Calculated properties

Within r2SCAN+rVV10, a chromium dopant on a niobium site (next to 6 S) in Nb$_{2}$Pt$_{3}$S$_{6}$Se$_{4}$ (space group P3m1, no. 156) (1 in 6) (remark: doubtful) is found to have a total spin moment m$_{s}$ of the cell of 2.085 μB.
A molybdenum dopant on a tellurium site (4-fold site) in digallium pentatelluride (Ga$_{2}$Te$_{5}$) (space group I4/m, no. 87) (1 in 20) was studied in TM, where its total spin moment m$_{s}$ of the cell equals 4 μB and its maximum site-projected spin moment equals 3.107 μB.